Simulation summary

[rev-vdW-DF2] α-cristobalite SiO2(101) with 4.9 single silanols per nm², band of the Si-O stretch of OH bonded to Si (mixed with the motion of the slab's own bonds; 3 modes per cell) at the reacting site after the step O-H* + HfBr4 → O-HfBr3* + HBr, 1.6 nm² cell (remark: not checked against measurements; the product may have lower forms): infrared band strength per cell for out-of-plane polarisation = 31 km/mol